Calculated properties

1. Ni$_{6}$PtPd in P$\bar{6}$m2, hexagonal, m/n superlattice, m = 1, n = 1: r2SCAN meta-GGA average volume per atom 12 Å³/atom
2. Ru$_{3}$Ti$_{2}$Sb$_{2}$ in R3m, rhombohedral: MACE-MPA-0 (machine-learned potential) elastic stiffness c44 80.69 GPa, ν (Hill average) 0.322, v$_{L}$ (polycrystal) 6.071 km s⁻¹, shear sound speed (polycrystalline) 3.114 km s⁻¹, elastic-constant Debye temperature T$_{D}$ 405.5 K
3. Cu$_{2}$CoTa in Pmmn, orthorhombic: DFT (PBEsol) formation enthalpy -0.1 eV per atom
4. PtZrSSe$_{3}$ in Cm, monoclinic: r²SCAN+rVV10 (remark: doubtful: it includes the strain energy of another functional's geometry) formation enthalpy -1.0 eV per atom
5. Fe2CuCo2NiCdGa in Pmm2, 1 + 1 superlattice: r2SCAN meta-GGA (remark: doubtful: it includes the strain energy of another functional's geometry) formation enthalpy 0.0 eV per atom
6. YSiGe in P6/mmm, hexagonal, m/n superlattice, m = 3, n = 3: HSE12s calculated energy gap 0.0 eV
7. Fe$_{7}$Zr$_{2}$ in C2/m, monoclinic: mBEEF calculated energy gap 0.0 eV
8. Al$_{4}$IrNiLu$_{2}$ in Amm2, orthorhombic, m/n superlattice, m = 1, n = 1: MACE-MPA-0 (machine-learned potential) VRH shear modulus G 54.09 GPa, Hill-averaged Young's modulus 138.7 GPa, Γ-point frequency of the computational cell's topmost phonon branch 351.2 cm⁻¹, ν (Hill average) 0.282, v$_{L}$ (polycrystal) 4.619 km s⁻¹, shear sound speed (polycrystalline) 2.543 km s⁻¹
9. anti-K2NiF4-type Ca$_{4}$As$_{2}$O: PBEsol+SOC calculated energy gap 1.0 eV
10. CeSeBr in P4/nmm: r2SCAN meta-GGA average volume per atom 27 Å³/atom
11. MnP-type nickel monosilicide: r2SCAN meta-GGA density of states within about 0.4 eV of the Fermi energy 0.265 states/eV per atom
12. sphalerite-type cadmium(II) selenide: r2SCAN meta-GGA v$_{L}$ (polycrystal) 3.629 km s⁻¹, shear sound speed (polycrystalline) 1.666 km s⁻¹, elastic-constant Debye temperature T$_{D}$ 182.4 K [measured: CdSe (P63mc): longitudinal speed of sound 3.86 km/s (300 K), transverse speed of sound 1.54 km/s (300 K), Debye temperature 181 K]